| Crystal | Symmetry | Case | Method | Remark | Result |
|---|---|---|---|---|---|
| hydroxylated monoclinic HfO2(-111) surface (2.3 terminal OH/nm², 2.3 bridging OH/nm²) | - | C atom (in C4FeO4; bonded to O and Fe; one of 4 alike) of the adsorbed product of the step Fe(CO)5 → Fe(CO)4* + CO, at a coverage of 0.76/nm² | PBEsol ΔSCF on r2SCAN+rVV10 geometries | not checked against measurements; the product may have lower forms; less sure, as electrons probably drifted into a level that the hole pulls down | core-level C 1s binding-energy shift (relative to C bonded to O and Fe in gaseous Fe(CO)5, a mean over 5 such atoms) -1.86 eV |
| dissociation of adsorbed CH3OH into adsorbed CH3 and OH on the Al-terminated (110) surface of D0₂₃ ZrAl3 | - | - | RPBE//rev-vdW-DF2 | a lower path, on which other bonds change too, may exist | energy barrier for the surface reaction from the adsorbed initial state 1.31 eV; transition-state energy referenced to the vapour-phase reactant 0.97 eV |
| surface reaction CH3CNH_ads → CH2CNH_ads + H_ads on single-crystal Pt(111) | - | - | optB88-vdW//rev-vdW-DF2 | not checked against measurements | reaction energy with each species adsorbed separately 0.67 eV |
| chlorine incorporated in place of oxygen in an amorphous In-Zn-O network (In-to-Zn ratio of 1 to 3) | - | site: O, original coordination: 2 Zn (1.92, 2.15 Å) + 2 In (2.17, 2.43 Å), Fermi level: CBM, reference states: ½Cl2 and ½O2 | HSE06 (relaxed in HSE06) | a learned potential made the glass; not checked against measurements; one site in one model; includes a lasting rearrangement of the glass | E_f (q = +1) 1.36 eV |
| amorphous In-Ga-Zn oxide (In:Ga:Zn = 3:2:1) | - | O atom (of a hydroxyl; neighbours Zn at 2.08 Å (which has 4 O), In at 2.15 Å (6 O), In at 2.32 Å (6 O); H at 0.999 Å; 1.0 Å from the defect) at interstitial H (charge +1; as a hydroxyl; nearest metals In at 2.5 Å, Zn at 2.5 Å, Zn at 2.8 Å, In at 2.9 Å and In at 3.0 Å) | HSE06 ΔSCF on r2SCAN geometries | a learned potential made the glass; without the cell's charged background, about 0.2 eV higher per unit of positive charge | ΔBE(O 1s) relative to the O mean in the defect-free film 1.33 eV |
| hydroxylated bixbyite Y2O3(111) substrate with 3.1 × 10¹⁴ bridging OH groups/cm² | - | In atom (in C2H6In; bonded to 2 C, and to 2 O of the surface) of the adsorbed product of the step O-H* + InMe3 → O-InMe2* + CH4, at a coverage of 0.52/nm² | r2SCAN ΔSCF on r2SCAN+rVV10 geometries | not checked against measurements; the product may have lower forms | ΔBE(In 3d5/2) vs. In bonded to 3 C in InMe3(g) -2.09 eV; initial-state contribution to the In 3d5/2 core-level shift relative to In bonded to 3 C in gaseous InMe3 -0.90 eV; final-state relaxation contribution to the In 3d5/2 XPS shift relative to In bonded to 3 C in the gas-phase InMe3 molecule -1.19 eV |
| transition state of the gas-phase protolysis SiH(N(CH3)2)3 + HCl → SiCl(N(CH3)2)3 + H2 | - | on the S = 0 spin surface | ωB97X-D3(BJ) | - | magnitude of the imaginary wavenumber 482 cm^-1; Si···H separation in the additional bonding contact between the reactants 1.94 Å; order of the additional silicon-hydrogen bond between the two reacting species from Mayer analysis 0.17; Hirshfeld fragment charge (first reactant) 0.33 e |
| IGZO | - | primary knock-on oxygen atom, layered structure with Ga/Zn ordering, lattice parameters b < a < c, bonded to 1 Ga and 3 In, 182-atom cell, 0 K, knock-on direction [-1 0.49 -0.37], 60° away from the nearest bond direction, path passing 0.8 Å from the Zn atom 3.7 Å ahead, one trajectory after a 20.6 eV recoil | r2SCAN molecular dynamics | may be off, as a trajectory didn't conserve energy well | minimum In–In distance reached in the cell 3.06 Å; d_min(In–O) reached in the cell 1.84 Å; d_min(In–Zn) reached in the cell 3.02 Å; minimum O–O distance reached in the cell 1.28 Å; d_min(O–Zn) reached in the cell 1.35 Å; minimum Zn–Zn distance reached in the cell 2.44 Å |
| amorphous HfO2/amorphous In3GaZn2O8 heterostructure | - | O atom (bonded to 1 H at 0.98 Å, 1 Zn at 1.99 Å and 1 Hf at 2.12 Å; bonded to the added H; 0.1 Å into the amorphous HfO2 from the interface) at an O vacancy with added 2 H (charge +4; at the interface) in a stack | r2SCAN ΔSCF on HSE06 geometries | atoms' shifts narrowly missed their lab check; one small model of the interface; includes a wider rearrangement of the stack; the passivant doesn't stay bonded at the defect | core-level shift (CLS) of O 1s from its mean binding energy inside the pristine (defect-free) amorphous HfO2 2.27 eV |
| bromellite (beryllium oxide) | - | pair made of Be-site B and O-site F, charge -2, C1 symmetry, local vibrational mode: the only one, mainly a stretch of O-B | r2SCAN meta-GGA | its lab check passed, but had no case like this; may lie within the host's longitudinal optical band | vibrational frequency in the harmonic approximation 1110 cm^-1; harmonic frequency calculated in the 104-atom host supercell with one k-point 1111 cm^-1; harmonic wavenumber ν̃ after ¹¹B → ¹⁰B isotope substitution of the defect boron atom 1128 cm^-1 |
| diamond(100)-(2×1), with one H on each dimer atom, after adsorbing 15.8 O per nm² | - | removal of one surface atom as C(g), 1.01 nm² cell | HSE06//r2SCAN+rVV10 | not checked against measurements; an upper bound | lowest-energy removal cost among the sites examined, any ligands taken off the surface 9.87 eV |
| aluminum antimonide | - | Al-site W, charge state +1, 2 unpaired electrons, free-carrier scattering neglected, defect concentration 1 × 10²⁰ cm⁻³ | PBEsol (partly with r2SCAN force constants) + T-matrix and Boltzmann transport | the same calculation in r2SCAN missed its lab check on dopants that give free carriers; the defect's scattering is probably a little low; leaves out scattering by the defect's spin or reorientation | mean phonon scattering rate at 0.5 THz due solely to defect-induced IFC changes 0.071 ns⁻¹; mean phonon scattering rate at 1 THz due solely to defect-induced IFC changes 1.6 ns⁻¹; mean phonon scattering rate at 1.5 THz due solely to defect-induced IFC changes 21 ns⁻¹; mean phonon scattering rate at 2 THz due solely to defect-induced IFC changes 32 ns⁻¹; mean phonon scattering rate at 3 THz due solely to defect-induced IFC changes 15 ns⁻¹ |
| rutile tin dioxide | P42/mnm | Sn-site Cr, charge +1, spin 1/2, about D2h symmetry, nucleus: O with 1 Cr at 1.89 Å and 2 Sn at 2.15 Å, 1.89 Å from the atom with the most spin, mean of 2 alike | PBEsol on HSE06 geometries | the ground state is unsure | ¹⁷O A_iso 1.42 MHz; ¹⁷O anisotropic HFCC A_aniso (A∥ = A_iso + 2A_aniso) 2.88 MHz; ¹⁷O quadrupole coupling constant 4.36 MHz; net unpaired spin inside the atomic Voronoi polyhedron -0.035 electrons |
| gas-phase formation of SiBrF3 and HBr from SiBr2F2 and HF by protonolysis | - | - | ωB97M-V//ωB97X-D3(BJ) | this method missed its lab check on activation energies | activation enthalpy at 298 K relative to the separated reactants on the singlet surface 100.7 kJ mol⁻¹ |
| TiBr4* + H* → TiBr3* + HBr* on Al-terminated Al3Ti(110) with a H precoverage of 17.1 per nm² | - | surface cell area 1.4 nm² | harmonic transition-state theory on RPBE//rev-vdW-DF2 | the barrier may be too high, as the path starts above the reactants' lowest state; the layer rearranges into a higher form than its reference, and a lower one may exist; the search may have missed a lower arrangement of the layer; may be too fast, as any rise to the separated fragments isn't counted | log10 k_fwd (s⁻¹ per site, unit coverages) at 200 °C -14.5; log10 k_fwd (s⁻¹ per site, unit coverages) at 300 °C -9.5; log10 k_fwd (s⁻¹ per site, unit coverages) at 400 °C -5.9 |
| W_Se in free-standing monolayer 2H-MoSe2 | - | - | dielectric-dependent range-separated hybrid r2SCAN | - | stable defect charge q (EF = midgap) 0.00 e; stable charge state, max. 1 e; lower end of the range of stable charges -1 e |
| amorphous In-Zn oxide (In:Zn = 2:1) | - | Zn atom (bonded to 5 O; 3.81 Å from the defect) at an O vacancy (charge +2; the missing O was bonded to 4 In; nearest metals In at 2.1 Å, In at 2.3 Å, In at 2.5 Å, In at 2.6 Å and In at 3.3 Å) | r2SCAN meta-GGA | such values missed their lab check; a learned potential made the glass; the sign means little, as η is near 1 | ⁶⁷Zn quadrupolar coupling constant C_Q -18.0 MHz; EFG tensor asymmetry 0.93 |
| missing O atom near the interface of amorphous La2O3 with amorphous HfO2 | - | a-HfO2 side, 2.3 Å from interface 1, site with 3 Hf nearest neighbors | TASK | one site in one model; not converged with the cell's size; a lower structure may be missing; the same calculation in HSE06 missed its lab check | effective correlation energy U_eff at charge state +1 0.31 eV |
| α-bismuth selenide | - | Bi-site Pb, Δμi = 0 for all elements, relative to the elemental phases | HSE06 hybrid DFT | not checked against measurements | formation energy (EF = Eg/2) 0.04 eV; q minimizing the formation energy E_f(q) at EF = Eg/2 above the VBM -1 e; energy of formation for net charge +1 with the electron chemical potential at the VBM 0.39 eV; energy of formation for net charge -1 with the electron chemical potential at the VBM 0.46 eV |
| the gas-phase dissociative ionization e⁻ + Si(NMe2) → Si + NMe2⁺ (rearranged) + 2 e⁻ | - | - | ωB97M-V//ωB97X-D3(BJ) | not checked against measurements | 0 K thermochemical limit for the reaction 9.69 eV |
| adsorbate-free Al(111) | - | band of the rock of CH3 bonded to Si (the highest in wavenumber of 3 such; 3 modes per cell) at the reacting site after the step SiMe3(NMe2) → SiMe3* + NMe2*, cell area 1.1 nm² | DFT (PBEsol) | not checked against measurements; the product may have lower forms | IIR per cell (E ⊥ surface) 64 km/mol |
| free-standing Hf0.5Zr0.5O2 slab (parent phase: tetragonal P42/nmc, orientation: (112), cation layers: 8) | - | clean film at a biaxial strain of -1.5%, Hf planes alternating with Zr planes, indexed to a 3.6 × 3.6 × 5.2 Å bulk cell | r2SCAN+rVV10 | not checked against measurements | bond length averaged over cation layer 1 as counted from each of the two surfaces 2.087 Å; bond length averaged over cation layer 2 as counted from each of the two surfaces 2.103 Å; bond length averaged over cation layer 3 as counted from each of the two surfaces 2.154 Å; bond length averaged over cation layer 4 as counted from each of the two surfaces 2.118 Å |
| α-quartz silica | - | pair made of O-site F and Si-site Ge, lowest-energy configuration for each charge state | DD-r2SCAN | the supercell may bias an open shell's anisotropy; not checked against measurements | slope of the defect formation energy versus biaxial strain in the (001) plane (tensile positive) for charge state 0 -80 meV/%; minimum ∂E_form/∂ε over orientations, uniaxial tension along [100] with lateral relaxation, charge state 0 -52 meV/%; strain sensitivity of the defect formation energy under [100] uniaxial tensile stress, signed maximum over orientations (q = 0) -16 meV/% |
| reaction IrCp(CO)2* → IrCp(CO)* + CO* on Ir(100) | - | - | harmonic transition-state theory on RPBE//rev-vdW-DF2 | it probably has a faster way to split; no saddle, as the path falls straight to the products | log10 of the reactive sticking probability at 300 °C 0.0 |
| amorphous Si4O5N2 | - | reaction Si-N + H2 → Si-H + H-N of one molecule with one Si-N bond, at one 1.73 Å bond picked as typical, with the attacked Si bonded to 2 O and 2 N, and the leaving N to 3 Si at angles of 131° and 131° to the bond | PBE0-D3(BJ) on r2SCAN+rVV10 geometries | barely checked against measurements; a learned potential made the glass; probably about 0.2 eV too low, to judge by coupled cluster on molecules; the attacked bond doesn't fully break; a higher saddle may lie on the way | ETS (vs. free gas + empty glass) 2.47 eV; barrier height from the molecule's lowest-energy configuration adjacent to the bond 2.62 eV |
| a-In-Zn-O (cation ratio In:Zn = 5:1) | - | H atom (neighbours In at 1.86 Å (which has 4 O), In at 2.17 Å (4 O), In at 2.43 Å (4 O); nearest O at 2.88 and 3.04 Å) at an O vacancy holding one H (charge 0; as H on metal; the missing O was bonded to 3 In; nearest metals In at 2.1 Å, In at 2.1 Å, In at 2.2 Å, In at 3.1 Å and Zn at 3.5 Å) | r2SCAN meta-GGA | not checked against measurements; a learned potential made the glass; the structure isn't a minimum in HSE06; it may ionize in a larger cell; this form is never the stable one in HSE06 | ¹H isotropic hyperfine coupling constant 41.6 MHz; smallest-magnitude eigenvalue of the ¹H hyperfine matrix 38.1 MHz; ¹H HFCC (intermediate-magnitude principal component) 38.7 MHz; ¹H A-tensor principal value (largest by absolute value) 48.0 MHz |
| amorphous form of Ga2O3 | - | O atom (bonded to 4 Ga; to 3 Ga without the defect; 3.95 Å from the defect) at an O vacancy holding one H (charge +1; as H on metal; the missing O was bonded to 3 Ga; nearest metals Ga at 1.8 Å, Ga at 2.2 Å, Ga at 2.3 Å, Ga at 3.1 Å and Ga at 3.6 Å) | HSE06 on r2SCAN geometries | such values missed their lab check; a learned potential made the glass; the sign means little, as η is near 1 | C_Q (e²qQ/h) of ¹⁷O -2.43 MHz |
| hydroxylated wurtzite ZnO(0001), with 5.6 bridging OH per nm² | - | reaction O-H* + SnBr4 → O-SnBr3* + HBr (first ligand exchange), 1.08 nm² cell | r2SCAN+rVV10 | this method missed its lab check on barriers; a higher saddle may lie on the way; the path ends above the lowest product, and the step's own rise may be far lower; the polar slab has an unscreened field; the saddle covers only a later part of the step; the saddle may be that of another motion | overall energy barrier including desorption (largest rise from any state to a later one) 2.74 eV |
| ZrO2:(Sr,Mo) in the polar Pca2₁ phase, on 3.12% and 3.12% of cation sites respectively | - | stress-free, one SQS (Zr30SrMoO64), homogeneous switching, polar layers become spacers and spacers become polar | DFT-LDA | the same calculation in r2SCAN+rVV10 missed its lab check; real films switch at far lower fields | theoretical intrinsic coercivity from the steepest slope of the polarization-reversal path, forward 8.3 MV/cm; intrinsic Ec from the steepest slope of the path (backward) 8.0 MV/cm |
| HfO2:(Y,P) in the polar Pca2₁ phase, on 6.25% and 6.25% of cation sites respectively | - | σ = 0, Hf28Y2P2O64 SQS (one configuration), homogeneous P reversal through Pbcm, O anions traversing the metal planes | DFT (PBEsol) | not checked against measurements | barrier height for polarization switching 188.6 meV per formula unit; end-point energy difference of the switching path (final minus initial) at fixed dopant arrangement -2.3 meV per formula unit; spontaneous polarisation along c, taken as half the switched charge 82.0 μC/cm2 |
| amorphous In-Zn oxide (In:Zn = 1:2) | - | O atom (bonded to 3 In and 1 Zn; 3.16 Å from the defect) at an O vacancy holding two H (charge 0; as two H on metals; the missing O was bonded to 2 In and 2 Zn; nearest metals In at 2.1 Å, Zn at 2.2 Å, Zn at 2.4 Å, In at 2.8 Å and Zn at 3.0 Å) | LAK on r2SCAN geometries | such values missed their lab check; a learned potential made the glass; includes a lasting rearrangement of the glass; the sign means little, as η is near 1 | C_Q (e²qQ/h) of ¹⁷O 2.05 MHz |
| the gas-phase reaction Ru(C2H5)Cp(CO)2 + Si(CH3)(OSiH3)3 → Ru(C2H5)(CH3)(CO)2 + Si(OSiH3)3(cyclo[CHCHCHCHCH]) | - | second reactant: a molecular model of a methyl; surface modeled: a low-k organosilicate | transition-state theory with Eckart tunneling on r2SCAN-D4//ωB97X-D3(BJ) | not checked against measurements; another of the model's groups binds in the highest saddle, which may lie too low; part of the path wasn't followed, so the barrier may be higher | log10 k at 100 °C (high-pressure limit, k in cm³ molecule⁻¹ s⁻¹) -53.8; log10 k at 200 °C (high-pressure limit, k in cm³ molecule⁻¹ s⁻¹) -46.1; log10 k at 300 °C (high-pressure limit, k in cm³ molecule⁻¹ s⁻¹) -41.0; log10 k at 400 °C (high-pressure limit, k in cm³ molecule⁻¹ s⁻¹) -37.4 |